{"formula": "InGaZnO4 (amorphous)", "case": "12 non-hydroxyl O atoms (those within 4 Å of the defect) at interstitial H (charge -1; as a hydroxyl; nearest metals Zn at 2.3 Å, Ga at 2.3 Å, In at 2.6 Å, Ga at 2.7 Å and Ga at 3.2 Å)", "xc": "DFT-r2SCAN", "remark": "not checked against measurements; a learned potential made the glass; it may ionize in a larger cell; metals trap two of the electrons, and in HSE06 such forms are almost never as stable as charge +1; includes a lasting rearrangement of the glass; without the cell's charged background, about 0.2 eV higher per unit of positive charge", "site-averaged initial-state O 1s CLBE shift relative to the same sites without the defect [eV]": -0.14}